Within DFT (PBEsol), a (0 0 1)-oriented NbGe surface (space group #198) (7.6 Å thick layer) is found to have an E<sub>vac</sub> − E<sub>F</sub> of 4.13 eV.
Within DFT-LDA, a (1 0 0)-oriented TaMo surface (space group #12) (11.9 Å thick layer) is found to have an E<sub>vac</sub> − E<sub>F</sub> of 3.77 eV.
Within HSE06 hybrid DFT, a (1 0 0)-oriented MgVGe surface (space group #129) (3.8 Å thick layer) is found to have an E<sub>vac</sub> − E<sub>F</sub> of 4.09 eV.
The (100) surface of BaAg2BSe4 (space group I-42m) (6.8 Å film) was studied in HISS, where its E<sub>vac</sub> − E<sub>F</sub> equals 5.66 eV.
A slab model of the (110) surface of Hf<sub>3</sub>SiN (thickness ≈ 10 Å, indices referred to the ordered cell, Zr substituted for the outermost Hf) was studied in HSE06 hybrid DFT, where its E<sub>vac</sub> − E<sub>F</sub> equals 3.49 eV.
Within r2SCAN meta-GGA, the (100) surface of CoAu8 (space group I4/mmm) (8.7 Å film) (remark: not the ground state) is found to have an E<sub>vac</sub> − E<sub>F</sub> of 4.96 eV.
a (0 0 1)-oriented AgCu surface (space group #11) (6.0 Å thick layer) was studied in r2SCAN meta-GGA (remark: doubtful), where its E<sub>vac</sub> − E<sub>F</sub> equals 4.38 eV.
Within r2SCAN meta-GGA, a (0 1 0)-oriented Cu<sub>2</sub>NiO<sub>3</sub> surface (space group #59) (14.0 Å thick layer) (remark: not the ground state; doubtful) is found to have an E<sub>vac</sub> − E<sub>F</sub> of 4.78 eV.